{"compound": "Pt2GeP2S", "space_group": "#6", "method": "HSE06", "κ_lat (a axis, 300 K, HSE06 BTE) [W/m-K]": 49.60, "lattice contribution to the thermal conductivity along b at 300 K (Boltzmann transport, HSE06 hybrid functional) [W/m-K]": 70.45, "lattice thermal cond. κ_latt ∥ c (T = 300 K, HSE06, Boltzmann eq.) [W/m-K]": 50.81, "phonon mean free path at which the normalized cumulative κ_L reaches 0.5 (BTE with HSE06, T = 300 K) [nm]": 268.9, "average lattice thermal conductivity without isotope scattering at 300 K from the Boltzmann transport equation using HSE06 [W/m-K]": 59.54, "4ph share of the total scattering rate of heat-carrying phonons at 300 K (HSE06 phonon BTE) [%]": 2.8}